First-principles data

When Mg3Cd2ZnTe6 (P3m1) is calculated with HSE06 hybrid DFT, the energy of formation is -0.81 eV/atom.

We ran DFT-LDA on rhombohedral Co4PtMn3 intermetallic (R3m) (remark: doubtful: it includes the strain energy of another functional's geometry) and found that its energy of formation is 0.10 eV/atom.

We ran r2SCAN meta-GGA on orthorhombic lead tin sulfide (PbSnS3) (Cmcm) and found that its energy of formation is -0.57 eV/atom.

When L12 AuTi3 is calculated with BLYP, the energy of formation is -0.22 eV/atom.

We ran mBEEF on monoclinic palladium tantalum niobium telluride (PdTaNbTe6) (Cm) (remark: doubtful: it includes the strain energy of another functional's geometry) and found that its energy of formation is -0.42 eV/atom.

We ran HSE06 hybrid DFT on tetragonal calcium oxide (CaO2) (I4/mmm) (remark: doubtful: it includes the strain energy of another functional's geometry) and found that its energy of formation is -1.89 eV/atom. In experiments on it, the formation enthalpy is -157.4 kcal/mol.

We ran HSE06 hybrid DFT on tetragonal VRb2Br2I4 (I4/mmm) (remark: doubtful: it includes the strain energy of another functional's geometry) and found that its energy of formation is -1.26 eV/atom.

We ran DFT (PBEsol) on URhGa5 (P4/mmm) and found that its energy of formation is -0.44 eV/atom.

We ran DFT (PBEsol) on tetragonal SnHgCuLiTe4 (I-4) and found that its energy of formation is -0.29 eV/atom.

We ran RPA@PBEsol on cubic titanium platinum oxide (Ti3PtO) (Pm-3m) (remark: doubtful: it includes the strain energy of another functional's geometry) and found that its energy of formation is -1.54 eV/atom.

When orthorhombic calcium gallium telluride (CaGa2Te4) (Cccm) is calculated with DFT (PBEsol), the energy of formation is -0.66 eV/atom.

When Ta2MnOs (P4/mmm) is calculated with r2SCAN meta-GGA, the energy of formation is -0.25 eV/atom.